At the r²SCAN+rVV10//rev-vdW-DF2 level, the bond scission of adsorbed IrO(CH₂CHCHCH₂) that gives Ir(CH₂CHCHCH₂)* and O* on iridium (111) (remark: the same calculation in rev-vdW-DF2 missed its lab check) shows a transition-state energy relative to the adsorbed reactant of 0.56 eV. At the r²SCAN+rVV10 level, a Pca2_1 HfO₂ (010) slab in vacuum (6 cation layers) (polar axis c, with 2 NH3 taken up on each face per 26 Å² cell) (remark: not checked against measurements) shows a mean interplanar spacing of cation planes 1 and 2 over both film surfaces, indexed from each surface inwards of 2.287 Å, a mean interplanar spacing of cation planes 2 and 3 over both film surfaces, indexed from each surface inwards of 2.689 Å and a mean interplanar spacing of cation planes 3 and 4 over both film surfaces, indexed from each surface inwards of 2.319 Å. According to r²SCAN + spin-orbit coupling, hexagonal HfRe₂ [#194] (r2SCAN structure) has a ρ₀λ product along a (constant mean free path approximation) of 14.1 ×10⁻¹⁶ Ω m², a (ρ₀λ)_c, constant mean free path of 12.9 ×10⁻¹⁶ Ω m² and a resistivity × mean free path (constant MFP, based on direction-averaged conductivity) of 13.7 ×10⁻¹⁶ Ω m². At the r²SCAN on HSE06 geometries level, In_Si-Feᵢ in diamond cubic silicon [#227] (charge 0, spin 3/2, about C2v symmetry, nucleus: Si with 4 Si at 2.34 to 2.36 Å, 4.57 Å from the atom with the most spin, mean of 4 alike) (remark: the isotropic part lacks core polarization) shows a ²⁹Si isotropic hyperfine coupling constant of -5.31 MHz and an anisotropic ²⁹Si hyperfine constant b (A∥ = a + 2b) of -0.69 MHz. According to r²SCAN+rVV10, an unsupported slab model of β-Ga₂O₃(100) built from 6 cation layers of the C2/m crystal (indexed on a 12.2 × 3.0 × 5.8 Å cell, bare) (remark: the same calculation in HSE06 missed its lab check; the k-mesh can miss a band edge) has an ionization energy from the bulk VBM averaged over both surfaces of 7.33 eV. At the RPBE//r²SCAN+rVV10 level, the removal of one surface atom as H2O(g) on (0001)-oriented α-quartz SiO₂ taken from a bare surface of siloxane bridges to a loading of 3.5 adsorbed HBr per nm² (1.44 nm² cell) (remark: not checked against measurements; a rebuilt layer, which a real surface needn't reach; an upper bound) shows a minimum removal energy over the sites sampled, any ligands coming from the surface of 0.76 eV. According to DFT (r2SCAN), an O vacancy (charge +1; the missing O was bonded to 3 Ga; nearest metals Ga at 1.7 Å, Ga at 2.1 Å, Ga at 2.4 Å, Ga at 3.4 Å and In at 3.6 Å) in amorphous multicomponent oxide with In, Ga and Zn cations in a mole ratio of 1:4:1 (remark: not checked against measurements; a learned potential made the glass; this form is never the stable one in HSE06) has an RMS field spread σB of the whole In, Ga and H EPR hyperfine pattern about its center of gravity of 54.5 mT, a second-moment width √M2 of the full In, Ga and H ESR hyperfine envelope omitting the nucleus with the largest share of M2 of 35.5 mT and a spin PR (fraction of the ~170-atom supercell) of 0.047. According to rev-vdW-DF2, one W atom on suspended single-layer 1H-TaS₂ with two vertically aligned S vacancies, one per face (remark: not checked against measurements) has an energy barrier for passing through the monolayer from the landing site of 2.31 eV.